DFT results

We ran r2SCAN+rVV10 on AgAu2TaTe4 in P4/n and found that its density is 6.53 g/cm³, its energy above competing phases is 254 meV/atom and its cohesive energy is 3.56 eV/atom.
When pyrochlore yttrium hafnate in Fd-3m is calculated with GGA-PBEsol, the density is 7.62 g/cm³ and the energy above competing phases is 46 meV/atom.
We ran r2SCAN+rVV10 on Y2Bi2Ni2ThO4 in I4/mmm and found that its density is 8.68 g/cm³, its energy above competing phases is 136 meV/atom, its cohesive energy is 6.14 eV/atom and its states at Fermi level is 0.35 per eV per atom.
We ran r2SCAN+rVV10 on Ag2NiSiSe4 in P1 and found that its density is 5.59 g/cm³, its energy above competing phases is 61 meV/atom and its cohesive energy is 3.64 eV/atom.
When lithium indium nitride (Li6InN3) in C2/m is calculated with r²SCAN, the density is 3.41 g/cm³ and the cohesive energy is 3.06 eV/atom.
We ran r²SCAN on calcite-type indium borate and found that its density is 5.50 g/cm³, its energy above competing phases is -90 meV/atom and its cohesive energy is 5.71 eV/atom.
When C12F10 in Fdd2 is calculated with r2SCAN+rVV10, the density is 2.16 g/cm³, the energy above competing phases is 326 meV/atom and the cohesive energy is 5.44 eV/atom.
As measured, Ti4P3 (I-43d) has a density of 4.615 g/cm³ (X-ray). When titanium phosphide (Ti4P3) in I-43d is calculated with r²SCAN, the density is 4.64 g/cm³, the energy above competing phases is 39 meV/atom, the cohesive energy is 5.37 eV/atom and the states at Fermi level is 0.62 per eV per atom.
Measurements on CaCO3 (R-3c) find a density of 2.71 g/cm³ (trigonal (marble)) and a cohesive energy of 2850 kJ/mol (standard enthalpy of atomisation). When calcite calcium carbonate is calculated with r²SCAN, the density is 2.71 g/cm³, the energy above competing phases is -223 meV/atom and the cohesive energy is 6.08 eV/atom.
When D0a Ni3Mo is calculated with r²SCAN, the density is 9.79 g/cm³, the energy above competing phases is -15 meV/atom, the cohesive energy is 4.95 eV/atom and the states at Fermi level is 0.75 per eV per atom.
When WTeO6 in Imma is calculated with r2SCAN+U, the density is 5.18 g/cm³ and the energy above competing phases is 25 meV/atom.
When AlVO4 in P-1 is calculated with r²SCAN, the density is 3.33 g/cm³, the energy above competing phases is -35 meV/atom and the cohesive energy is 6.13 eV/atom.
We ran r2SCAN+rVV10 on Al4PbCaSi4O16 in P-3 and found that its density is 3.50 g/cm³, its energy above competing phases is 24 meV/atom and its cohesive energy is 6.37 eV/atom.
When Hf2SbAs in Amm2 is calculated with r²SCAN, the density is 10.85 g/cm³, the energy above competing phases is 111 meV/atom, the cohesive energy is 5.34 eV/atom and the states at Fermi level is 0.48 per eV per atom.
We ran r²SCAN on yttrium manganese iron oxide (YMnFeO4) in P4_122 and found that its density is 5.06 g/cm³, its energy above competing phases is 103 meV/atom and its cohesive energy is 5.81 eV/atom.
When nickel rhodium oxide (NiRh3O8) in Immm is calculated with r²SCAN, the density is 6.80 g/cm³, the energy above competing phases is 31 meV/atom, the cohesive energy is 4.55 eV/atom and the states at Fermi level is 0.61 per eV per atom.
When Ta4CN3 in R3m is calculated with r²SCAN, the density is 14.83 g/cm³, the cohesive energy is 7.81 eV/atom and the states at Fermi level is 0.292 per eV per atom.
When K2TiO2(O2) in C2/c is calculated with r²SCAN, the density is 3.05 g/cm³, the energy above competing phases is 20 meV/atom and the cohesive energy is 4.79 eV/atom.
We ran r2SCAN+rVV10 on tellurium disulfide in P-3 and found that its density is 4.16 g/cm³, its energy above competing phases is 54 meV/atom and its cohesive energy is 2.81 eV/atom.
We ran r²SCAN on the Mg-Ti-Ni compound Mg3TiNi2 in Fd-3m and found that its density is 4.09 g/cm³, its energy above competing phases is -27 meV/atom, its cohesive energy is 3.44 eV/atom and its states at Fermi level is 0.43 per eV per atom.
We ran r²SCAN on Zr4Al3Pb2C5 in R3m and found that its density is 7.00 g/cm³, its cohesive energy is 6.09 eV/atom and its states at Fermi level is 0.407 per eV per atom.
We ran r²SCAN on nickel cobalt telluride (NiCo2Te6) in C2/m and found that its density is 7.76 g/cm³, its energy above competing phases is 42 meV/atom, its cohesive energy is 3.23 eV/atom and its states at Fermi level is 0.42 per eV per atom.
When calcium gadolinium oxide (CaGd2O4) in Fd-3m is calculated with r²SCAN, the density is 6.03 g/cm³, the energy above competing phases is 78 meV/atom and the cohesive energy is 6.57 eV/atom.
We ran r²SCAN on iron hafnium nitride (FeHf2N4) in P6_3/mmc (nonmagnetic calculation) and found that its density is 9.94 g/cm³, its cohesive energy is 6.26 eV/atom and its states at Fermi level is 0.395 per eV per atom.